First-principles data

At the CAM-B3LYP level, cristobalite-like boron phosphate (based on the r2SCAN crystal structure) shows a calculated energy band gap of 12.76 eV. According to HSE, EuZnGeS₄ in No. 70 (based on the r2SCAN crystal structure) has a calculated energy band gap of 0.74 eV. In the lab, EuZnGeS4 (orthorhombic, Fdd2) shows a band gap of 2.26 eV (single crystal). According to CAM-B3LYP, CsLu₇S₁₁ in No. 64 (at the r2SCAN+rVV10 geometry) has a calculated energy band gap of 5.56 eV. At the HSE06+D3 level, strontium lithium nitridoaluminate (LiSrAl₃N₄) in No. 2 shows a calculated energy band gap of 4.11 eV. Experiment gives it a band gap of 4.7 eV. At the QSGW level, 1:2 ordered perovskite barium magnesium tantalate (based on the r2SCAN crystal structure) shows a calculated energy band gap of 6.58 eV. According to r²SCAN0, indium hydroxide (In(OH)₃) in No. 148 has a calculated energy band gap of 5.90 eV. Experiment gives In(OH)3 (Im-3) a band gap of 5.17 eV. According to r²SCAN, Li2SiO3 in Cmc21 has a calculated energy band gap of 6.07 eV. According to HISS, NaSb in No. 14 (at the r2SCAN+rVV10 geometry) has a calculated energy band gap of 1.11 eV. In the lab, it shows a band gap of 0.82 eV. At the MS2 level, YAP (yttrium orthoaluminate) shows a calculated energy band gap of 6.04 eV. At the DD-r²SCANH with spin-orbit coupling level, pyrochlore Y2Ti2O7 in Fd-3m (on the r2SCAN structure) shows a calculated energy band gap of 4.96 eV. At the r²SCANh level, InNbO4 in P2/c shows a calculated energy band gap of 4.67 eV. At the PBE0 level, monoclinic aluminum molybdate shows a calculated energy band gap of 6.20 eV. At the CAM-B3LYP level, skutterudite iridium triantimonide (based on the r2SCAN crystal structure) shows a calculated energy band gap of 2.75 eV. At the G0W0@r²SCAN level, delta-erbium(III) sulfide (based on the r2SCAN crystal structure) (remark: 4f levels left out) shows a calculated energy band gap of 2.91 eV. Experiment gives Er2S3 (P21/m) a band gap of 2.58 eV (monoclinic, single crystal). At the r²SCAN+D3 level, ytterbium telluride (YbTe) in No. 225 shows a calculated energy band gap of 0.00 eV. Experiment gives it a band gap of 2.0 eV. According to optB86b-vdW, tetragonal scheelite bismuth vanadate has a calculated energy band gap of 2.14 eV.